crystal, symmetry, system, functional, H binding energy (one added atom) [eV], relaxation volume Ω_rel of an interstitial hydrogen atom [Å3], change in total magnetic moment of the cell on adding one H atom [μB]
tetragonal Ir₂LaSi₂, "I4/mmm, #139", interstitial hydrogen atom (Hᵢ), DFT (r2SCAN), -0.52, 2.3, 0.00